Calculated properties

RhCo, slab cut parallel to the (110) plane, ~9 Å thick ({100} of the parent cubic lattice), outermost Co replaced by Ni | HISS (remark: doubtful) | work function φ 4.59 eV
Zr2PtGe in P2_1/m, monoclinic, (010) surface plane, t_film = 5.9 Å | MS0 | work function φ 3.61 eV
Y4Ga2O in I4/mmm, (100) surface, 11.2 Å film | BEEF-vdW | work function φ 3.17 eV
TiAu, (100) film, about 14 Å thick, with Cu for the outermost Au | SOGGA | work function φ 4.08 eV
Sc4RhPd2Au in R-3m, rhombohedral, (10-10) surface plane, t_film = 5.3 Å | HSE06 | work function φ 3.34 eV
Zr2Pt2GaBi in I-42d, (110) surface, 11.2 Å film | MS0 | work function φ 3.94 eV
Sc3RuGa2Al3 in P-62m, hexagonal, (10-10) surface plane, t_film = 22.9 Å | HSE06 | work function φ 3.65 eV
PtTe5, (100) film, about 10 Å thick, with S for the outermost Te | HSE12s+SOC | work function φ 5.98 eV
Ti2TaGe6 in C222, orthorhombic, (001) surface plane, t_film = 6.7 Å | r2SCAN | work function φ 4.27 eV
MnHfSb2 in P-3m1, trigonal, (10-10) surface plane, t_film = 13.7 Å | PBEsol | work function φ 4.69 eV
Zr2Sn in I4/mcm, (101) surface, 6.6 Å film | PBEsol | work function φ 3.67 eV
Mo2Si3C5 in Imm2, orthorhombic, (010) surface plane, t_film = 7.6 Å | HSE06 | work function φ 5.11 eV
Zr2TiSi2 in P4/mbm, (100) surface, 10.2 Å film | GAM | work function φ 3.38 eV
Zn3Al in P4/mmm, (110) surface, 11.8 Å film | r²SCAN+D3(BJ) | work function φ 4.53 eV
MgPdF6 in R-3, rhombohedral, (10-10) surface plane, t_film = 7.2 Å | r²SCAN+D3(BJ)-ATM | work function φ 8.97 eV
vanadium(III) oxide in C2/m, monoclinic, (100) surface plane, t_film = 5.0 Å | r2SCAN | work function φ 4.44 eV [expt.: V2O3 (R-3c): work function 4.9 eV (average for clean surface)]